First-principles data

crystal  symmetry  case  theory  result
orthorhombic MgZnTe₂  Pna2₁, No. 33  (0 1 0)-oriented surface, 17.7 Å film  PBEsol+D3(BJ)  electron affinity 3.16 eV
tetragonal Ba₆SbAsCl₂Br₄  I4/mmm, No. 139  -  PET-MAD-S 1.6 (machine-learned potential)  volume 41.9 Å³/atom